When a Si dangling bond (backed by two Si and one Ge, a model of the Pb1 centre) near the interface of SiO$_2$ on biaxially strained Si$_{0.75}$Ge$_{0.25}$(001) (in-plane lattice constant of Si) (1.0 Å into the Si0.75Ge0.25 from interface 1, total charge +1, reaction: Si-H + H in a bond of the channel → bare Si + H2) is calculated with HSE06 (remark: one path at one site in one model; the H2 is bound to the site; the reactants have a lower arrangement; this method missed its lab check), the E$_{IS}$ relative to isolated DB⁰ + H$_2$(g) + h⁺ at the Si$_{0.75}$Ge$_{0.25}$ VBM is 0.12 eV.